First-principles data

Ti<sub>3</sub>C<sub>2</sub> MXene [P6<sub>3</sub>/mmc, #194] by vdW-DF-C09 → near-Fermi-level density of states (DOS, window half-width ≈ 0.2 eV) 0.357 states/eV per atom
Mo2Ti2CN3 [R3m] by DFT-PBEsol → near-Fermi-level density of states (DOS, window half-width ≈ 0.2 eV) 0.509 states/eV per atom